DFT results

When the (0001) surface of beta-Ge3N4 (P63/m) (7.8 Å film) is calculated with DFT-PBEsol (remark: doubtful: it includes the strain energy of another functional's geometry), the surface energy is 2.12 J/m².